crystal & symmetry & functional & result \\
\hline
3R-gallium(II) selenide & - & r2SCAN+rVV10 & one-dimensional rms displacement of Ga atoms at 0 K 0.045 Å; one-dimensional rms displacement of Se atoms at 0 K 0.043 Å \\
trinickel diborate kotoite & - & r2SCAN+U & one-dimensional rms displacement of Ni atoms at 0 K 0.039 Å; one-dimensional rms displacement of B atoms at 0 K 0.051 Å; one-dimensional rms displacement of O atoms at 0 K 0.052 Å \\
orthoferrite samarium ferrite & - & r2SCAN+U & one-dimensional rms displacement of Sm atoms at 0 K 0.032 Å; one-dimensional rms displacement of Fe atoms at 0 K 0.037 Å; one-dimensional rms displacement of O atoms at 0 K 0.055 Å \\
CdMgTe$_{2}$ & Pmc2$_{1}$ & r2SCAN+rVV10 & one-dimensional rms displacement of Mg atoms at 0 K 0.064 Å; one-dimensional rms displacement of Cd atoms at 0 K 0.049 Å; one-dimensional rms displacement of Te atoms at 0 K 0.044 Å \\